DFT results

Ba6Sc2Al3IrO15 (10-13) [P-6m2] by r²SCAN (remark: may be polar) -> γ_surf 1.34 J m⁻²
CaMn2B2C [I4/mmm] by r²SCAN -> ΔE_f -0.22 eV per atom
ScTi6Ru7 (14-50) [R-3] by r²SCAN -> work function 4.42 eV
Cu2MgSiS4 [I-42m], face: (0 0 1) by r2SCAN+rVV10 (remark: with most of the surface rearranged) -> proportion of the equilibrium crystal habit covered by {001} faces 23 %
Li6Zn6V5SbO24 [P1], neutral oxygen vacancy (Vac_O), O-rich by GGA-PBEsol -> formation enthalpy 1.98 eV
orthorhombic WO2 [Pnma], (101) surface by r²SCAN -> γ_surf 1.75 J m⁻²
RbPbCl3 [Pnma] by r2SCAN+rVV10 -> volume per atom 32.4 Å3/atom
Cd2GeTe4 (001) [P-42m] by r2SCAN+rVV10 -> γ_surf 0.41 J m⁻²
Cu3OCl2 [Imm2], (051) surface by r²SCAN -> γ_surf 0.20 J m⁻²
Ca3Cd2As4 [C2/m] by r2SCAN+rVV10 -> volumetric mass density 5.00 g cm⁻³, energy above the convex hull of competing phases 36 meV/atom, cohesion energy 3.34 eV per atom, DOS at the Fermi level 0.10 per eV per atom
La3YO3(O2)3 [P-1] by HSE -> volume per atom 14.0 Å3/atom
CuCo7As16O48 [C2/m] by HSE -> volumetric mass density 5.69 g cm⁻³, energy above the convex hull of competing phases 1 meV/atom
Cs4AsCl3 (20-1) [P21] by r2SCAN+rVV10 -> γ_surf 0.18 J m⁻²
Nb3Ni6Al2 [Im-3m], (211) surface, no spin by r²SCAN -> γ_surf 2.53 J m⁻²
Zr3Mo2Ga3B (11-20) [P63/mcm] by GGA-PBEsol -> work function 4.19 eV
CsB4O6 [R-3] by r²SCAN -> volume per atom 13.1 Å3/atom